At the GFN1-xTB (tight binding) level, GaIn2AlN4 (space group I-4, No. 82) shows a compression modulus of 87 GPa. According to PBEsol, a (110)-oriented surface of PtSnO4 (space group I4_1md, No. 109) (6.9 Å slab) has an ionisation energy of 6.56 eV. According to HSE06, Cu substituting for Mg (next to 1 Se and 3 Te) in Mg2Zn2SeTe3 (space group P1) (1 in 12) has a calculated HOMO-LUMO energy gap ΔE_HL of 0.000 eV. At the r²SCAN level, Se substituting for Cu in infinite-layer CuSrO2 (space group P4/mmm, No. 123) (1 out of 8) shows a unit cell dimension a of 3.931 angstrom, a unit-cell parameter c of 3.453 angstrom, a mean distance between the dopant and its 4 nearest neighbours of 2.041 angstrom and an atomic volume change ΔΩ/Ω_0 of 1.484 %. At the BEEF-vdW level, Zn4Sc5La (space group P4/mmm, No. 123) (remark: doubtful: it includes the strain energy of another functional's geometry) shows a heat of formation of -0.27 eV atom⁻¹. At the r²SCAN level, As substituting for Te in VAg3Te4 (space group P-43m, No. 215) (1 out of 16) (remark: doubtful) shows a substitutional energy of 0.86 eV. At the LDA level, W3TeO12 (space group R-3, No. 148) (remark: doubtful: it includes the strain energy of another functional's geometry) shows an alloy formation enthalpy from the R-3c parent compounds TeO3 and WO3 of -2.766 meV per atom. At the r2SCAN+SOC level, a neutral vacant Si site in Sr5Si2As (space group I4/mcm, No. 140) (calculated in a cell of 32 atoms) shows a D(E) averaged from about 0.4 eV below to about 0.4 eV above E_F of 0.387 states/eV per atom. According to r²SCAN, Ta substituting for Ti in TiV2MoO6 (space group R3) (1 in 4) (remark: doubtful) has a net spin magnetization integrated over the cell of 9 Bohr magnetons and a largest local magnetic moment (spin contribution) of 2.192 Bohr magnetons. According to r²SCAN, a (110)-oriented surface of AlNiRuNb (space group F-43m, No. 216) (6.4 Å slab) has a D(E) averaged from about 0.2 eV below to about 0.2 eV above E_F of 0.624 states/eV per atom. At the r²SCAN level, the (101) surface of Ta4FeZn (space group P4/mcc) (7.8 Å film) shows a WF of 4.40 eV. At the PBEsol level, a (10-10)-oriented surface of PdCo (space group P-3m1, No. 164) (6.8 Å slab) shows a net magnetic moment μ of 1.04 μ_B/atom.